First-principles data

## Ag<sub>3</sub>AsSe<sub>4</sub> (space group I-42m)
r²SCAN + spin-orbit coupling results
remark: The undoped crystal's own electrons and holes change the coefficient by 10 μV/K or more up to 10¹⁹ per cm³ at 300 K, up to 10²⁰ at 600 K and up to 10²⁰ at 900 K, and the second set's often at heavier doping and lower temperature too. Those values, of which some even have their sign reversed, hang on the gap, and on giving electrons and holes the same relaxation time. r2SCAN usually makes a gap too narrow. HSE06 gives these bands a gap of 0.56 eV
intrinsic Seebeck coefficient at 300 K with DOS scattering: -12 μV/K
intrinsic Seebeck coefficient at 600 K with DOS scattering: -4 μV/K
intrinsic Seebeck coefficient at 900 K with DOS scattering: 5 μV/K

## TbB3O6 (space group C2/c)
r2SCAN meta-GGA results
vibrational frequency with the highest IR intensity: 1430 cm^-1
IR intensity of the most intense mode: 2324 km/mol
ΣI_IR: 9835 km/mol
max. polar LO freq.: 1583 cm^-1

## MgF2 (space group I41/amd), at 600 K
r2SCAN meta-GGA results
lattice thermal conductivity κ<sub>L</sub>: 7.1 W m⁻¹ K⁻¹
lattice thermal conductivity κ<sub>l</sub> in the absence of isotopic disorder: 7.1 W m⁻¹ K⁻¹
lattice thermal conductivity at a crystallite size of 100 nm: 6.1 W m⁻¹ K⁻¹
lattice component of thermal diffusivity: 2.2 mm²/s
constant-volume volumetric heat capacity ρc_v: 3.27 MJ/(m³ K)
heat-capacity-weighted relative anharmonic linewidth (% of phonon frequency): 4.0

## Bi2Al4O9 (space group Pbam)
r2SCAN meta-GGA results
specific heat c at T = 300 K: 0.395 J/g·K

## MnAs<sub>2</sub>S<sub>4</sub> (space group C2/m)
r²SCAN+rVV10 results
average self-force constant of Mn: 83 N/m
average self-force constant of As: 132 N/m
average self-force constant of S: 106 N/m

## ordered Mg<sub>0.25</sub>Zn<sub>0.75</sub>O (space group Cm), temperature: 300 K
r2SCAN meta-GGA results
frequency below which phonons contribute 50% of κ<sub>L</sub>: 72 cm^-1
frequency below which phonons contribute 90% of κ<sub>L</sub>: 157 cm^-1

## BaAg2SiSe3S (space group P1)
r²SCAN and r²SCAN+rVV10 results
remark: signs depend on the cell's orientation
clamped-ion electro-optic coefficient r<sub>43</sub>: 0.63 pm/V
clamped-ion electro-optic coefficient r<sub>11</sub>: -1.11 pm/V
clamped-ion electro-optic coefficient r<sub>22</sub>: -0.72 pm/V
clamped-ion electro-optic coefficient r<sub>32</sub>: 0.57 pm/V
clamped-ion electro-optic coefficient r<sub>53</sub>: 0.30 pm/V
clamped-ion electro-optic coefficient r<sub>21</sub>: 0.35 pm/V

## K2ThF6 (space group P-62m)
r2SCAN meta-GGA results
remark: without LO-TO splitting
highest-frequency Γ mode without LO–TO splitting: 446 cm^-1

## Mn<sub>3</sub>Fe<sub>2</sub>Ge<sub>3</sub> (space group P6<sub>3</sub>/mcm)
r2SCAN meta-GGA results
average self-force constant of Mn: 107 N/m
average self-force constant of Fe: 147 N/m
average self-force constant of Ge: 166 N/m

## CuBe<sub>2</sub>GaTe<sub>4</sub> (space group I-42m)
r2SCAN meta-GGA results
rms displacement of Be along one axis at 0 K: 7.1 pm
rms displacement of Be along one axis at 300 K: 10.6 pm
rms displacement of Cu along one axis at 0 K: 4.9 pm
rms displacement of Cu along one axis at 300 K: 11.0 pm
rms displacement of Ga along one axis at 0 K: 4.3 pm
rms displacement of Ga along one axis at 300 K: 9.5 pm

## YWN<sub>3</sub> (space group Ama2)
r2SCAN meta-GGA results
phonon contribution to the Helmholtz free energy (T = 50 K): 72 meV per atom
phonon contribution to the Helmholtz free energy (T = 100 K): 70 meV per atom
phonon contribution to the Helmholtz free energy (T = 200 K): 60 meV per atom
phonon contribution to the Helmholtz free energy (T = 298 K): 42 meV per atom
phonon contribution to the Helmholtz free energy (T = 600 K): -46 meV per atom
phonon contribution to the Helmholtz free energy (T = 1000 K): -217 meV per atom

## AgAlSiS4 (space group I-4)
r2SCAN meta-GGA results
remark: signs depend on the cell's orientation
clamped-ion electro-optic coefficient r<sub>41</sub>: 1.28 pm/V
clamped-ion electro-optic coefficient r<sub>63</sub>: 1.27 pm/V
clamped-ion electro-optic coefficient r<sub>13</sub>: -0.75 pm/V
clamped-ion electro-optic coefficient r<sub>51</sub>: -0.76 pm/V